Computed values

Task: estimate the HSE06 result for the Pt₇ZnSi₂ (100) surface [I4/mmm, No. 139] (7.9 Å thick).
Answer: calculated band gap 0.00 eV

Task: estimate the HISS result for Sm incorporated on the Y sublattice in YScGa [P4/nmm, No. 129] (1 of 8 replaced) (remark: doubtful: the cells may be in different spin or electronic states, so their differences needn't come from the stated change).
Answer: density of states within about 0.4 eV of the Fermi level 0.463 states/eV per atom and net spin moment of the cell 14.05 μB

Task: estimate the r2SCAN+D3(BJ) result for the ordered Cd₀.₆Zn₀.₄S (100) surface [Imm2, No. 44] (7.9 Å thick).
Answer: ionization energy 6.25 eV

Task: estimate the HSE06+D3(BJ) result for the neutral Li interstitial in BSF [Amm2, No. 38] (24-atom supercell, referenced to the pure elements) (remark: doubtful: it includes the strain energy of another functional's geometry).
Answer: formation energy -0.33 eV

Task: estimate the SCAN+rVV10 result for the Na₂Li₂SrP₂ (112̄0) surface [R3̄m, No. 166] (8.8 Å thick) (remark: doubtful: it includes the strain energy of another functional's geometry).
Answer: surface energy 0.81 J/m2

Task: estimate the r2SCAN+D3(BJ) result for In₃Ga₅Al₂P₆As₄ [C2, No. 5].
Answer: mean electron effective mass 0.12 m_e

Task: estimate the PBE0 result for chalcopyrite copper gallium diselenide [I4̄2d, No. 122].
Answer: calculated band gap 2.01 eV
As measured, CuGaSe2 (I-42d) has a band gap of 1.68 eV (chalcopyrite, 300 K).

Task: estimate the HSE06 result for the Sr₂CdSb₂ (100) surface [Cmc2₁, No. 36] (4.7 Å thick).
Answer: calculated band gap 1.00 eV